First-principles data

Compound; System; Functional; Remark; Si IAO charge (ground state) [e]
Si(001) with an overlayer of SiO2 (model 3); "Si atom (bonded to 2 O at 1.65 to 1.66 Å and 2 Si at 2.31 to 2.35 Å; 0.7 Å from the defect's centre; 0.9 Å into the Si from the interface) at a regular Si-Si bond with added F (charge -1; 0.4 Å into the Si from the interface) in a stack"; HSE06; "one small model of the interface; the passivant doesn't stay bonded at the defect; the named bond stays whole, and another breaks"; 1.03